Simulation summary

## Hg2 Tl3 (space group I4̄3d, cubic)
DFT (r2SCAN) results
net magnetization: 0.00 μ_B/atom

## Ni3 O16 Zn10 (space group Pmn2₁, orthorhombic)
r2SCAN+U results
net magnetization: 0.00 μ_B/atom

## indium beta-alumina (InAl₁₁O₁₇)
hybrid DFT (HSE06) results
net magnetization: 0.00 μ_B/atom

## ZnSn2Cl6 (space group P1)
DFT (r2SCAN) results
net magnetization: 0.00 μ_B/atom

## Ca2TiGeO6 (space group R3)
hybrid DFT (HSE06) results
net magnetization: 0.00 μ_B/atom

## H3 Sc1 Ti1 (space group P4/nmm, tetragonal)
DFT (LDA) results
net magnetization: 0.00 μ_B/atom

## Cs2 Ge3 Hf4 Na2 O16 (space group Cmm2, orthorhombic)
r2SCANh results
net magnetization: 0.00 μ_B/atom

## In3 Na2 Te6 Zr1 (space group R3̄m, rhombohedral)
r2SCAN+rVV10 results
remark: the magnetic order is undecided
net magnetization: 0.07 μ_B/atom

## Au5 Li1 Si1 (space group P4/mmm, tetragonal)
DFT (r2SCAN) results
net magnetization: 0.00 μ_B/atom

## TiV2 (space group P6/mmm)
DFT (r2SCAN) results
remark: the magnetic order is undecided
net magnetization: 0.19 μ_B/atom

## Nb1 O5 W1 (space group C2/c, monoclinic)
r2SCAN+U results
net magnetization: 0.00 μ_B/atom

## Hf1 Mg4 S6 (space group C2/m, monoclinic)
DFT (r2SCAN) results
net magnetization: 0.00 μ_B/atom